- Au deposited at 280 K and 0.001 ML/s on Pd(100) under −2% strain: VASP (PBE) activation energy for terrace diffusion 0.552 eV, activation energy for step descent 0.488 eV, log₁₀ of the surface density of islands in 1/cm² 12.37, share of the seed surface remaining bare after 1 ML of growth 2.65 %, atoms incorporated in the seed via site exchange 0.0 %
- Cu on Cu(100), at 400 K and 4 ML/s: DFT-PBE activation energy for terrace diffusion 0.553 eV
- Cu film deposited at 0.2 ML/s on the Rh(100) substrate held at 450 K: VASP (PBE) activation energy for terrace diffusion 0.561 eV, activation energy for step descent 0.402 eV, log₁₀ of the surface density of islands in 1/cm² 11.90, share of the seed surface remaining bare after 1 ML of growth 8.76 %, atoms incorporated in the seed via site exchange 0.0 %
- Rh grown at 0.1 ML/s on Rh(100) held at 620 K: DFT-PBE activation energy for terrace diffusion 0.912 eV, activation energy for step descent 1.21 eV
- Pd grown at 0.2 ML/s on Pd(100) held at 380 K: VASP (PBE) activation energy for terrace diffusion 0.737 eV, activation energy for step descent 0.901 eV, log₁₀ of the surface density of islands in 1/cm² 12.97, share of the seed surface remaining bare after 1 ML of growth 29.8 %, atoms incorporated in the seed via site exchange 0.0 %
- Ag grown at 285 K and 0.1 ML/s on Ag(100) under a strain of +2%: VASP (PBE) activation energy for terrace diffusion 0.470 eV, activation energy for step descent 0.600 eV, log₁₀ of the surface density of islands in 1/cm² 12.37, share of the seed surface remaining bare after 1 ML of growth 30.4 %, atoms incorporated in the seed via site exchange 0.0 %
- Pd on Rh(100), at 440 K and 0.5 ML/s: VASP (PBE) activation energy for terrace diffusion 0.694 eV, activation energy for step descent 0.729 eV, log₁₀ of the surface density of islands in 1/cm² 12.53, share of the seed surface remaining bare after 1 ML of growth 16.3 %, atoms incorporated in the seed via site exchange 0.0 %